Simulation summary

ScIrAl (P-62m)
functional: r²SCAN
Sc 3d PDOS per atom integrated over occupied states: 1.8
occupied Sc 3d band center relative to the Fermi level: -2.59 eV
Ir 5d PDOS per atom integrated over occupied states: 8.2
occupied Ir 5d band center relative to the Fermi level: -2.98 eV
Al 3p PDOS per atom integrated over occupied states: 2.2
occupied Al 3p band center relative to the Fermi level: -3.52 eV

Sc8NiGa3 (P6_3mc)
functional: r²SCAN
Sc 3d PDOS per atom integrated over occupied states: 1.8
occupied Sc 3d band center relative to the Fermi level: -1.63 eV
Ni 3d PDOS per atom integrated over occupied states: 8.8
occupied Ni 3d band center relative to the Fermi level: -2.52 eV
Ga 4s PDOS per atom integrated over occupied states: 1.3
occupied Ga 4s band center relative to the Fermi level: -6.68 eV